Computed values

According to r²SCAN+rVV10, triclinic trilithium niobate (Li₃NbO₄) in No. 2 has a theoretical band gap E_g of 4.82 eV.
According to r²SCAN, monoclinic Lu₅Ir₂ in No. 15 has a root mean square Fermi velocity of 1.96 10⁵ m/s and a plasma frequency anisotropy ω_p,mid/ω_p,min of 1.3.
At the r²SCAN level, orthorhombic RbTlF₄ in No. 57 shows a V/N of 18.1 Å³/atom.
According to r²SCAN, trigonal ScBe₂P₂ in No. 164 has a V/N of 14.1 Å³/atom.
According to PBEsol, orthorhombic La₂Ni₂I in No. 40 has a resistivity of a square wire of width 8 nm at 300 K of 89.2 uOhm cm.
At the HSE06 level, tetragonal Lu₂ZrO₅ in No. 119 shows a theoretical minimum vertical gap between the valence and conduction bands of 4.53 eV.
According to vdW-DF-cx, orthorhombic Hg₃Ga₂Te₅Cl₂ in No. 38 has a net magnetic moment μ of 0.00 μB/atom.
Experiment gives CaTm2S4 (Pnma) a density of 5.25 g/cm³ (orthorhombic). According to r²SCAN, orthorhombic CaTm₂S₄ in No. 62 has a density ρ of 5.25 g cm⁻³ and a formation energy with respect to competing phases of -12 meV/atom.
Measurements on Mg4Nb2O9 (P-3c1) find a static permittivity of 11 (corundum structure, microwave range). At the r²SCAN level, Mg4Nb2O9 in P-3c1 shows a low-frequency dielectric constant of 13.2.
At the DD-r²SCANH with spin-orbit coupling level, monoclinic As₂Te₂S in No. 14 shows a theoretical band gap E_g of 1.49 eV.
According to r²SCAN+rVV10, Ra2ZnN2 in I4/mmm has a bulk elastic modulus of 57 GPa.
According to HSE06, trigonal SrMgCdP₂ in No. 156 has a theoretical minimum vertical gap between the valence and conduction bands of 1.94 eV.
According to r²SCAN, rhombohedral BaGaH in No. 166 has a density ρ of 4.70 g cm⁻³, a formation energy with respect to competing phases of 35 meV/atom, a crystal binding energy relative to isolated atoms of 2.98 eV atom⁻¹ and a density of states at the Fermi energy of 0.27 per eV per atom.
At the a symmetry test for piezoelectricity level, rock-salt BaO in Fm-3m shows a highest thin-film figure of merit for energy harvesting (e31,f²/ε) of 0.0 GPa, a hydrostatic piezoelectric coefficient d_h of 0.0 pC/N, a maximum shear-mode piezoelectric charge coefficient of 0.0 pC/N and a max. thickness-shear k² of 0.0 %.
At the r²SCAN, averaged at 300 K level, monoclinic CaGa₂SiO₆ in No. 14 shows an average hole effective mass of 5.12 m0.
At the r²SCAN level, tetragonal NaNdO₂ in No. 141 shows a density ρ of 5.36 g cm⁻³ and a formation energy with respect to competing phases of -97 meV/atom.